O-terminated TiN(111) with 1 ML O on the sites of the next N layer and H on 1/3 of the O atoms, reaction O-H* + Ru(C6H6)(chd) → O-Ru(chd)(C6H6·H)* (Ru(C6H6)(chd) = (benzene)(1,3-cyclohexadiene)ruthenium), cell footprint 0.93 nm² by rev-vdW-DF2//r2SCAN+rVV10 (remark: r2SCAN+rVV10 missed its lab check on barriers) → activation barrier (from the adsorbed state) 2.01 eV, transition-state energy (relative to the separated reactants) 1.19 eV
amorphous HfO<sub>2</sub> with 6.7×10¹⁴ OH/cm², reaction C3H7O* + H2O → iPrOH + OH* at a full inhibitor layer of isopropanol (bound by iPrOH + OH* → C3H7O* + H2O; 5.0 per nm²), cell footprint 1.19 nm² by optB88-vdW//r2SCAN+rVV10 (remark: r2SCAN+rVV10 missed its lab check on layers' densities and losses; an unconfirmed saddle; one patch of a glass that a learned potential made; the top comes before the co-reactant splits) → activation barrier (from the adsorbed state) 0.87 eV, transition-state energy (relative to the separated reactants) 0.02 eV
bare Ru(0001) surface, reaction [C4H6O2]H* + RuO4 → [C4H6O2]ORuO2(OH)* at a full inhibitor layer of butanoic acid (bound by nPrCOOH → C4H7O2* + ½ H2; 6.3 per nm²), less one molecule per cell,, cell footprint 1.57 nm² by optB88-vdW//r2SCAN+rVV10 (remark: not checked against measurements; an unconfirmed saddle; the adsorbed precursor is ionized, so this holds only at about one per cell) → activation barrier (from the adsorbed state) 1.55 eV
amorphous Al<sub>2</sub>O<sub>3</sub> with 7.2×10¹⁴ OH/cm², reaction O-H* + Ru(dmpd)2 → O-Ru(dmpd)* + Hdmpd (Ru(dmpd)2 = bis(2,4-dimethylpentadienyl)ruthenium), cell footprint 2.22 nm² by rev-vdW-DF2//r2SCAN+rVV10 (remark: r2SCAN+rVV10 missed its lab check on barriers; a lower path may exist; one patch of a glass that a learned potential made; the saddle may be that of another motion; the slab has a lower form) → activation barrier (from the adsorbed state) 1.24 eV, transition-state energy (relative to the separated reactants) 0.23 eV
α-cristobalite SiO<sub>2</sub>(101) with a surface OCH<sub>3</sub> density of 4.9 nm⁻², reaction MoCl5 → MoCl4* + Cl* (opening one of the surface's Si-O bonds), cell footprint 1.63 nm² by rev-vdW-DF2//r2SCAN+rVV10 (remark: r2SCAN+rVV10 missed its lab check on barriers; a lower path may exist) → activation barrier (from the adsorbed state) 2.92 eV, transition-state energy (relative to the separated reactants) 2.30 eV
amorphous MoO3 with 4.1 OH per nm² (a model of molybdenum's native oxide), carrying the product of O-H* + Mo(NMe2)4 → O-Mo(NMe2)3* + HNMe2, reaction Mo(NMe2)3* + H2 → MoH(NMe2)2* + HNMe2, cell footprint 1.46 nm² by HSE06-D3(BJ)//r2SCAN+rVV10 (remark: not checked against measurements; a spin crossing wasn't calculated; includes a rearrangement of the surface; its electronic state is in doubt; one patch of a glass that a learned potential made; the precursor's own reaction is doubtful) → activation barrier (from the adsorbed state) 0.98 eV
(OH + H)/Si(100)-(2×1) (1 OH and 1 H per dimer, all OH on the same side of the row), reaction O-H* + HfCp(NMe2)3 → O-Hf(NMe2)3* + CpH (HfCp(NMe2)3 = (cyclopentadienyl)tris(dimethylamido)hafnium), cell footprint 1.18 nm² by optB88-vdW//r2SCAN+rVV10 (remark: r2SCAN+rVV10 missed its lab check on barriers; a higher saddle may lie on the way; a lower path may exist) → activation barrier (from the adsorbed state) 0.93 eV, transition-state energy (relative to the separated reactants) -0.21 eV
amorphous Si<sub>3</sub>N<sub>4</sub> with 4.3 NH<sub>2</sub> and 4.3 NH per 100 Å² of surface, reaction [C5H7O2]* + Mo(C6H6)2 → [C5H7O2]Mo(C6H6)* + C6H6 at a full inhibitor layer of acetylacetone (enol) (bound by Hacac + NH2* → C5H7O2* + NH3; 3.4 per nm²), cell footprint 1.16 nm² by optB88-vdW//r2SCAN+rVV10 (remark: not checked against measurements; from a constrained structure, not a true saddle; its edge-sharing tetrahedra may be unusually reactive; one patch of a glass that a learned potential made; the slab has a lower form; the top may be a constrained point on the way into the layer) → activation barrier (from the adsorbed state) 1.54 eV